- NH4In4I5 (Cmm2, no. 35): r²SCAN+rVV10 energy of formation -0.48 eV/atom
- LaYGa2O6 (R3, no. 146): r2SCAN meta-GGA shear modulus 84 GPa, Young's modulus 217 GPa
- Pb4Cu2Se5 (P-3m1, no. 164): Meep, on r²SCAN with the gap of HSE06 wire-grid extinction ratio at 365 nm 48.5 dB, wire-grid transmittance at 365 nm 60 %
- (NO)(PF6) (nitrosonium hexafluorophosphate) (P1, no. 1), (1-10) slab: r²SCAN+rVV10 surface energy 0.18 J/m2